First-principles data

When an F atom (bonded to 3 Ta of the surface) of reacted SiF4 (split into F3Si (on Ta) and F (on Ta)) on pristine Ta(110) (at a coverage of 0.81/nm²) is calculated with r2SCAN+rVV10 (remark: other products may be lower), the shortest bond length F-Ta (to the surface) is 2.22 Å, the longest bond length F-Ta (to the surface) is 2.25 Å and the height above the adsorbate-free surface's top heavy atom is 1.4 Å.